Computed values

r2SCAN meta-GGA run on Sn2Pd2Sr (space group No. 12) finished: plasma frequency = 4.63 eV, square root of the mean-square Fermi velocity = 7.25 ×10⁵ m/s, product of resistivity and mean free path = 17.8 ×10⁻¹⁶ Ω m², ħω_p,min = 4.31 eV, largest principal plasma frequency = 5.00 eV, best-axis ρλ = 17.0 ×10⁻¹⁶ Ω m²